First-principles data

Formula & Symmetry & Method & Result \\
\hline
At$_2$GeLa$_2$ & R$\bar{3}$m & r2SCAN shifted to the HSE06 gap with spin–orbit coupling & RI (long-wavelength limit) 3.49; ε$_{inf}$ 12.2; index of refraction n for 589 nm light 2.46; static electronic birefringence 0.710; Δn(589 nm) 0.706; direct absorption onset at α = 1 μm⁻¹ 0.66 eV \\
Ba(NO$_2$)$_2$·H$_2$O & P6$_5$ & r2SCAN shifted to the HSE06 gap & RI (long-wavelength limit) 1.62; ε$_{inf}$ 2.64; index of refraction n for 589 nm light 1.65; static electronic birefringence 0.127; Δn(589 nm) 0.140; Abbe coefficient 40 \\
EuGdMg2 & P4/mmm & r2SCAN & unscreened Drude plasma frequency ħω_p 2.34 eV; lowest plasmon excitation energy 10.49 eV; −Re(ε)/Im(ε) at a wavelength of 633 nm 0.06; opaque-surface solar absorptance α$_{sol}$ 47 %; visible light transmittance of a 10 nm film 35 %; average interband ε₂ between 800 and 2500 nm 27 \\
LiNiSi4O10 & P2/c & r2SCAN+U & shortest Si–O bond length 1.61 angstrom; shortest Ni–O bond length 1.83 angstrom; shortest Li–O bond length 1.91 angstrom \\
BiHRb$_4$ & Cmcm & r2SCAN with spin–orbit coupling & band gap E$_g$ including spin-orbit coupling (r2SCAN) 0.77 eV \\
Ni$_8$Zr & I4/mmm & r2SCAN & closest Ni–Ni contact distance 2.42 angstrom; shortest Zr–Ni bond length 2.59 angstrom \\
As$_6$Hf$_2$Sr$_3$Zr & C2/m & r2SCAN & unscreened Drude plasma frequency ħω_p 1.78 eV; lowest bare plasma energy over all polarisations 1.49 eV; lowest plasmon excitation energy 15.37 eV; opaque-surface solar absorptance α$_{sol}$ 59 %; visible light transmittance of a 10 nm film 41 %; width of the photon-energy range with hyperbolic dispersion 0.00 eV \\
BeTa$_2$ & I4/mcm & r2SCAN & Im ε$_{inter}$ at ħω = 0.5 eV 56; Im ε$_{inter}$ at ħω = 0.75 eV 34; Im ε$_{inter}$ at ħω = 1 eV 34; Im ε$_{inter}$ at ħω = 1.25 eV 37; Im ε$_{inter}$ at ħω = 1.5 eV 30; Im ε$_{inter}$ at ħω = 2 eV 20 \\